First-principles data

Crystal & Space group & System & Theory & Result \\
\hline
GaAlSbAs & No. 24 & - & HSE06@PBE & calculated E$_{gap}$ 1.16 eV \\
SnSi$_5$(100) slab & No. 119 & 5.9 Å film with H-terminated surfaces & HSE06@PBE & E$_{vac}$ − E$_{CBM}$ 3.19 eV \\